Crystal; Case; Theory; Remark; Quadrupole coupling C_Q of ¹⁷O [MHz]
amorphous InGaZnO4 (cooled at 270 K/ps); "O atom (bonded to 1 In, 1 Ga and 2 Zn; 3.48 Å from the defect) at interstitial H (charge -1; as a hydroxyl; nearest metals Zn at 2.4 Å, Zn at 2.5 Å, Ga at 2.5 Å, Zn at 2.9 Å and Zn at 3.1 Å)"; LAK on r2SCAN geometries; "such values missed their lab check; a learned potential made the glass; metals trap two of the electrons, and in HSE06 such forms are almost never as stable as charge +1"; -2.21